With the Bethe-Salpeter equation (on r²SCAN's bands, from HSE06's gap), we obtain for lithium hexafluoroarsenate (No. 148) (gap: HSE06) an optical gap (first bright exciton, based on the HSE06 fundamental gap) of 5.59 eV.
Calculations on Ga2TeS2 (No. 109) (gap: HSE06) with the Bethe-Salpeter equation (on r²SCAN's bands, from HSE06's gap) yield an optical gap (first bright exciton, based on the HSE06 fundamental gap) of 2.93 eV.